DFT results

[r2SCAN] MnNi (space group Pnma, No. 62): shear modulus = 71 GPa, elastic modulus = 183 GPa
[r2SCAN] Ba₆Hf₅TiO₁₈ (space group Amm2, No. 38): magnetization M = 0.00 μB per atom